## LaPtGe (I4_1md, #109), (105) face
PBEsol results
E_surf: 1.23 J/m2